Simulation summary

- (001)-oriented polar orthorhombic Hf0.5Zr0.5O2 film (space group Pca2_1) between two short-circuited RuAl(110) electrodes, 10 cation planes thick, ordered alloy, CsCl-type RuAl strained to fit the film, abrupt single-domain model, polarization counted from cubic fluorite, at the interface that the polarization points away from: r2SCAN+rVV10 (remark: not checked against measurements) d_int (last cation plane of the film to first plane of the electrode) 2.72 Å, buckling of the first electrode layer 0.28 Å, net Bader charge on the half of the electrode adjacent to the interface 3.94 e/nm², average net Bader charge of the outermost O in the film -1.40 e, maximum protrusion of film oxygen beyond the film's outermost cations 1.57 Å
- short-circuited Cr/BaTiO3/Cr heterostructure (tetragonal P4mm film, all layers (001)-oriented), 16 cation planes thick, ending in TiO2 below and BaO above, bcc Cr strained to fit the film, abrupt single-domain model, polarized away from the top interface, reached by spontaneous reversal from the opposite polarity, at the interface that the polarization points toward: r2SCAN+rVV10 (remark: not checked against measurements) d_int (last cation plane of the film to first plane of the electrode) 1.80 Å, buckling of the first electrode layer 0.00 Å, net Bader charge on the half of the electrode adjacent to the interface 2.90 e/nm², average net Bader charge of the outermost O in the film -1.27 e, maximum protrusion of film oxygen beyond the film's outermost cations -0.08 Å
- short-circuited capacitor of tetragonal P42/nmc Hf0.5Zr0.5O2(100) with N-terminated TiN(111) electrodes, 8 cation planes thick, ordered alloy, clamped to the polar phase's lattice, pseudocubic indices, fourfold axis in the plane along the polar phase's long axis, rock-salt TiN strained to fit the film, abrupt single-domain model, at the wider of its two interfaces: r2SCAN+rVV10 (remark: not checked against measurements; the film didn't stay uniform, so its phase and any polarization are only the starting ones; an electrode reconstructed; the film reconstructed here) d_int (last cation plane of the film to first plane of the electrode) 3.24 Å, buckling of the first electrode layer 0.31 Å, net Bader charge on the half of the electrode adjacent to the interface 0.16 e/nm², average net Bader charge of the outermost O in the film -1.28 e, maximum protrusion of film oxygen beyond the film's outermost cations 0.85 Å
- shorted metal-ferroelectric-metal structure of Pca2_1 HfO2(001) with W(110) as top and bottom electrodes, 8 cation planes thick, bcc W strained to fit the film, abrupt single-domain model, polarization counted from cubic fluorite, with 1/2 H added for each outermost cation at its top interface, polarized toward the top interface, at the interface that the polarization points away from: r2SCAN+rVV10 (remark: not checked against measurements) d_int (last cation plane of the film to first plane of the electrode) 2.79 Å, buckling of the first electrode layer 0.25 Å, net Bader charge on the half of the electrode adjacent to the interface 3.17 e/nm², average net Bader charge of the outermost O in the film -1.25 e, maximum protrusion of film oxygen beyond the film's outermost cations 1.48 Å
- Ru(0001)/P21/c-HfO2(001)/Ru(0001) heterostructure in short circuit, 8 cation planes thick, clamped to the polar phase's lattice, twofold axis a along the polar phase's long axis, hcp Ru strained to fit the film, abrupt single-domain model, at the wider of its two interfaces: r2SCAN+rVV10 (remark: not checked against measurements; the electrode is strained by up to 6.4%) d_int (last cation plane of the film to first plane of the electrode) 2.81 Å, buckling of the first electrode layer 0.25 Å, net Bader charge on the half of the electrode adjacent to the interface 0.50 e/nm², average net Bader charge of the outermost O in the film -1.23 e, maximum protrusion of film oxygen beyond the film's outermost cations 1.07 Å